DFT results

Calculations on hexagonal titanium copper indium carbide (Ti4CuInC2) (P-6m2) with r²SCAN yield a small-sphere absorption in water over the 400–700 nm range of 13 μm²/μm³ and a small-sphere absorption in water over the 700–1350 nm range of 6.5 μm²/μm³.

With r²SCAN, we obtain for CaIr2Ge2 (P4/nmm) a small-sphere absorption in water over the 400–700 nm range of 21 μm²/μm³ and a small-sphere absorption in water over the 700–1350 nm range of 5.5 μm²/μm³.